Simulation summary

formula	symmetry	case	method	remark	result
InGaZnO4 (amorphous, low density, 5.24 g/cm³)	-	O atom (bonded to 1 In, 2 Ga and 1 Zn at 1.85 to 2.34 Å), defect-free, melt-quenched sample 3	r²SCAN with semicore states	such values missed their lab check; a learned potential made the glass	NQCC C_Q for ¹⁷O 3.39 MHz
α-cristobalite SiO2(101) surface with 4.9 single silanol groups per nm²	-	gain peak (mostly the antisymmetric C-H stretch of CH3 bonded to N; the higher in wavenumber of 2 such) in the infrared difference spectrum (after less before, reacting groups only, field normal to the surface, 20 cm-1 line width) of the step O-H* + SiMe2(NMe2)2 → O-SiMe(NMe2)2* + CH4, A_cell = 1.6 nm²	r²SCAN+rVV10	such values missed their lab check in r2SCAN+rVV10; the product may have lower forms	harmonic frequency ω 3106 cm^-1
BN	F-43m	Si on N's site, charge +2, 3 unpaired electrons, no free-carrier scattering, 1e20 defects/cm³	r²SCAN + T-matrix and Boltzmann transport	this method missed its lab check on dopants that give free carriers; leaves out scattering by the defect's spin or reorientation	phonon thermal conductivity at 300 K with the defect's mass mismatch but unchanged force constants 585 W/mK
wurtzite GaN with Sc on 41.7% of the cation sites	-	(0001) film at +1% biaxial strain, one quasi-random Ga28Sc20N48 cell	r²SCAN+rVV10	-	mean q_B(Ga) 1.63 e; mean q_B(Sc) 1.89 e; mean q_B(N) -1.74 e